At the r²SCAN level, an O atom (bonded to 2 In, 1 Ga and 1 Zn; 2.99 Å from the defect) at an O vacancy holding one H (charge -1; as H on metal; the missing O was bonded to 1 In, 1 Ga and 2 Zn; nearest metals In at 1.7 Å, In at 2.1 Å, Zn at 2.2 Å, Ga at 2.7 Å and Zn at 3.2 Å) in In-Ga-Zn oxide (amorphous, 1:1:2 metal atomic ratio) (remark: such values missed their lab check; a learned potential made the glass; metals trap two of the electrons, and in HSE06 such forms are almost never as stable as charge +1; includes a lasting rearrangement of the glass) shows a quadrupole coupling C_Q of ¹⁷O of -2.73 MHz and a field-gradient asymmetry η of 0.52.